Calculated properties

[DFT-HSE06] diamond cubic Si, Al_Si-Cr_i complex, charge 0, spin 5/2, about C3v symmetry, nucleus: Si with 4 Si at 2.35 to 2.36 Å, 4.56 Å from the atom with the most spin, mean of 3 alike (remark: the isotropic part lacks core polarization): ²⁹Si HFC Axx (principal value of smallest magnitude) = -2.62 MHz, ²⁹Si hyperfine parameter A2 (principal values ordered by magnitude) = -2.77 MHz, largest-magnitude principal component of A(²⁹Si) = -3.31 MHz
[DFT-HSE06] alpha-quartz SiO2, B_Si center, charge +1, spin 1, about C2 symmetry, nucleus: Si with 4 O at 1.59 to 1.69 Å, 1.69 Å from the atom with the most spin, mean of 2 alike (remark: a lower, rearranged state exists; HSE06, which gave the structure, may spread the hole too far; the isotropic part lacks core polarization): ²⁹Si HFC Axx (principal value of smallest magnitude) = 10.0 MHz, ²⁹Si hyperfine parameter A2 (principal values ordered by magnitude) = 11.0 MHz, largest-magnitude principal component of A(²⁹Si) = 11.5 MHz
[DFT-HSE06] Si2N2O (Cmc21), O on N's site next to a vacancy of N, charge +1, spin 1/2, about C1 symmetry, nucleus: Si with 1 O at 1.61 Å and 2 N at 1.70 to 1.72 Å, with the most spin (remark: this charge is never the stable one; the isotropic part lacks core polarization): ²⁹Si HFC Axx (principal value of smallest magnitude) = -332 MHz, ²⁹Si hyperfine parameter A2 (principal values ordered by magnitude) = -334 MHz, largest-magnitude principal component of A(²⁹Si) = -433 MHz
[DFT-HSE06] 4H-SiC (P63mc), Ta_i center, 4H polytype, charge 0, spin 1/2, about C3v symmetry, nucleus: Si with 4 C at 1.78 to 2.01 Å and 1 Ta at 2.25 Å, 2.25 Å from the atom with the most spin, mean of 3 alike (remark: the isotropic part lacks core polarization): ²⁹Si HFC Axx (principal value of smallest magnitude) = 7.00 MHz, ²⁹Si hyperfine parameter A2 (principal values ordered by magnitude) = 11.6 MHz, largest-magnitude principal component of A(²⁹Si) = 13.0 MHz
[DFT-HSE06] β-Si3N4, As_N center, charge +1, spin 1/2, on the N site with 3 Si at a mean 1.73 Å, about C3h symmetry, nucleus: Si with 3 N at 1.70 to 1.71 Å and 1 As at 2.18 Å, 2.18 Å from the atom with the most spin, mean of 3 alike (remark: this charge is never the stable one; the isotropic part lacks core polarization): ²⁹Si HFC Axx (principal value of smallest magnitude) = 18.9 MHz, ²⁹Si hyperfine parameter A2 (principal values ordered by magnitude) = 19.8 MHz, largest-magnitude principal component of A(²⁹Si) = 22.7 MHz
[DFT-HSE06] zinc-blende SiGe, H_i center, an ordered alloy, charge 0, spin 1/2, about C3v symmetry, nucleus: Si with 1 H at 1.58 Å and 4 Ge at 2.39 to 2.75 Å, 2.75 Å from the atom with the most spin (remark: this charge is never the stable one; probably depends on the cell's size; sensitive to the k-mesh; rough, as it's sensitive to the k-mesh; the isotropic part lacks core polarization): ²⁹Si HFC Axx (principal value of smallest magnitude) = -2.20 MHz, ²⁹Si hyperfine parameter A2 (principal values ordered by magnitude) = -2.20 MHz, largest-magnitude principal component of A(²⁹Si) = 3.24 MHz